{"compound": "FeLi₄N₂", "space_group": "Immm, no. 71", "method": "DFT-PBEsol", "remark": "doubtful: this method may have relaxed the cell to another structure than the given one", "net moment [μB per atom]": 0.2}